First-principles data

## tetragonal AgInGeSe4 (I-4, No. 82)
GW (G0W0 from r2SCAN) results
calculated largest spacing between adjacent energy levels near the Fermi level: 1.834 eV
calculated energy separation between the highest filled and lowest empty states: 1.834 eV
experiment: AgInGeSe4 (tetragonal): band gap = 1.58 eV

## TiTaWAl, (110)-oriented slab, thickness ≈ 12 Å
SOGGA results
vacuum work function: 4.84 eV

## LaYCrN4 (P21/m), (100) surface, 10.5 Å film
r²SCAN results
electron affinity (EA): 3.90 eV

## tetragonal La2Sc2Bi2P(100) slab (I4/mmm, No. 139), 12.1-Å-thick slab
GGA-PBEsol results
surface energy σ: 0.83 J/m²